Computed values

[PBEsol on HSE06 bands + SOC] wurtzite aluminum monophosphide, at 0.5 GPa: 300 K electron mobility averaged over x, y and z = 329.1 cm² V⁻¹ s⁻¹, μ_e,ab (300 K) = 427.9 cm² V⁻¹ s⁻¹, μ_n (∥ c, T = 300 K) = 131.4 cm² V⁻¹ s⁻¹, p-type carrier mobility at 300 K (orientational average) = 108.2 cm² V⁻¹ s⁻¹, basal-plane μ_p at 300 K = 120.2 cm² V⁻¹ s⁻¹, μ_h (∥ c, 300 K) = 84.29 cm² V⁻¹ s⁻¹ [measured: AlP (phase not stated) at ambient pressure: electron mobility 80 cm²/(V s) (300 K, maximum (intrinsic or purest) value), electron mobility 80 cm²/(V s) (300 K, Hall mobility, relatively pure samples); AlP (sphalerite) at ambient pressure: electron mobility 80 cm²/(V s) (298 K)]
[r2SCAN meta-GGA] BaCu2B2 [I4/mmm]: basal-plane ρ_e-ph at 300 K = 14.00 μΩ cm, phonon-limited resistivity along the c axis at 300 K = 27.82 μΩ cm, electron-phonon mass enhancement parameter λ = 0.402, electron MFP at 300 K = 7.945 nm
[HSE06 hybrid DFT] Cu2HgTiSSe3 [Cm]: calculated E_g^dir = 1.239 eV
[r²SCAN+rVV10] Zn2AsBr [I-42d]: calculated energy gap = 1.70 eV
[DFT (PBEsol)] LaCuIrP2 [I-4m2]: basal-plane ρλ = 21.19 10⁻¹⁶ Ω m², product of resistivity and electron mean free path along the c direction = 13.28 10⁻¹⁶ Ω m², ν (Hill average) = 0.289, longitudinal sound velocity v_l (polycrystalline) = 4.800 km/s, transverse acoustic velocity v_T in polycrystalline form = 2.614 km/s, θ_D from the mean sound velocity = 342.5 K
[MACE-MPA-0 (machine-learned potential)] PtNiSi [P3m1]: minimum optical phonon frequency ω_min at the Γ point (imaginary modes negative) = 88.78 cm^-1
[HSE06 hybrid DFT] Hf3TiS8 [C2/m]: calculated energy gap = 0.94 eV
[BEEF-vdW] Cs3KAuCl3 [P4/mmm]: cell volume per atom = 45.0 Å³ per atom